Computed values

| formula | space group | case | functional | remark | result |
|---|---|---|---|---|---|
| Nb2MnRu | Fm-3m, no. 225 | - | rMS-RPBEl | - | mean Fermi velocity 3.685 10⁵ m/s |
| PdNi8 | I4/mmm, no. 139 | - | HSE06 | doubtful: the cell isn't fully relaxed | computed band gap 0.0 eV |
| KAgCdS2 | P2/c, no. 13 | - | r2SCAN | - | density 4.056 g/cm³; mean distance to the nearest neighbour 2.575 Å; lattice constant a 7.142 Å; lattice constant b 5.519 Å; lattice constant c 6.937 Å; β of the conventional cell 104.4 ° |
| Ca3Hg2Ga | P4/mmm | - | LDA | without LO-TO splitting | highest zone-center phonon frequency 188 cm-1 |
| Sc3GaAl2N6 | P-3m1, no. 164 | - | HSE06 | - | computed band gap 2.1 eV |
| Te2P2Se | R-3m | - | rev-vdW-DF2 | - | volume 24 Å³/atom |
| ScCoFeGe2 | I-4m2, no. 119 | - | rMS-RPBEl | - | volume 15 Å³/atom |
| GeSi6C | P3m1, no. 156 | +1% biaxial strain parallel to (0001) | WC | - | computed band gap 0.0 eV |